Computed values

Ba2Zn3Ga5 (space group Ibam); r²SCAN; reflectance trough wavelength: 510 nm; reflectivity at the dip: 54 %
CaNiIr2Ga4 (space group R-3m); r²SCAN; reflectance trough wavelength: 740 nm; reflectivity at the dip: 56 %
V2WRu (space group P4/mmm); r²SCAN; reflectance trough wavelength: 410 nm; reflectivity at the dip: 59 %
Pu2C3-type lanthanum sesquicarbide; r²SCAN; reflectance trough wavelength: 580 nm; reflectivity at the dip: 35 %
MnPtCuZn (space group F-43m); r²SCAN; reflectance trough wavelength: 540 nm; reflectivity at the dip: 51 %
MgZrSn (space group Pnma); r²SCAN; reflectance trough wavelength: 550 nm; reflectivity at the dip: 47 %
MgAuZn2 (space group Pmmn); r²SCAN; reflectance trough wavelength: 690 nm; reflectivity at the dip: 63 %
MgNiZn4 (space group Pmma); r²SCAN; reflectance trough wavelength: 630 nm; reflectivity at the dip: 59 %
Y4CO2N (space group I4/mmm); r²SCAN; reflectance trough wavelength: 750 nm; reflectivity at the dip: 22 %
Er2CdGe2 (space group P4/mbm); r²SCAN; reflectance trough wavelength: 690 nm; reflectivity at the dip: 45 %
Pr2Ru3Ge5 (space group Ibam); r²SCAN; reflectance trough wavelength: 450 nm; reflectivity at the dip: 41 %
Y2Ga (space group I4/mcm); r²SCAN; reflectance trough wavelength: 410 nm; reflectivity at the dip: 32 %
LaSbP2 (space group Cm); r²SCAN; reflectance trough wavelength: 630 nm; reflectivity at the dip: 44 %
Ba2Rh2Cu (space group Immm); r²SCAN; reflectance trough wavelength: 450 nm; reflectivity at the dip: 46 %
La6CO5 (space group C2/m); r²SCAN; reflectance trough wavelength: 430 nm; reflectivity at the dip: 10 %
HfRu4Ga3 (space group Pmmm); r²SCAN; reflectance trough wavelength: 690 nm; reflectivity at the dip: 34 %
Zr6Rh5Pd (space group Immm); r²SCAN; reflectance trough wavelength: 480 nm; reflectivity at the dip: 32 %
Sm2Cu2In (space group P4/mbm); r²SCAN; reflectance trough wavelength: 440 nm; reflectivity at the dip: 45 %
NiZn3 (space group Pm-3m); r²SCAN; reflectance trough wavelength: 670 nm; reflectivity at the dip: 41 %
Ag2ZnBi (space group P4/mmm); r²SCAN; reflectance trough wavelength: 610 nm; reflectivity at the dip: 70 %
Ag4AuTe5 (space group I4/m); r2SCAN+rVV10; reflectance trough wavelength: 490 nm; reflectivity at the dip: 12 %
IrZn6 (space group Cmmm); r²SCAN; reflectance trough wavelength: 510 nm; reflectivity at the dip: 44 %
LaY2Cu6 (space group P6/mmm); r²SCAN; reflectance trough wavelength: 490 nm; reflectivity at the dip: 40 %
LaZn2Al2 (space group I4/mmm); r²SCAN; reflectance trough wavelength: 620 nm; reflectivity at the dip: 55 %
Hf2IrPt5 (space group Pbam); r²SCAN; reflectance trough wavelength: 540 nm; reflectivity at the dip: 49 %
KZn13 (space group Fm-3c); r²SCAN; reflectance trough wavelength: 470 nm; reflectivity at the dip: 68 %
SmPdIn (space group P-62m); r²SCAN; reflectance trough wavelength: 420 nm; reflectivity at the dip: 42 %
NaCeIrH6 (space group F-43m); r²SCAN; reflectance trough wavelength: 410 nm; reflectivity at the dip: 4 %
Rb2PaWO6 (space group Fm-3m); r²SCAN; reflectance trough wavelength: 640 nm; reflectivity at the dip: 6 %
SrPtAl (space group Pnma); r²SCAN; reflectance trough wavelength: 600 nm; reflectivity at the dip: 49 %
Li6CdPb (space group R-3m); r²SCAN; reflectance trough wavelength: 460 nm; reflectivity at the dip: 27 %
Rh2CuSn4 (space group R-3m); r²SCAN; reflectance trough wavelength: 530 nm; reflectivity at the dip: 51 %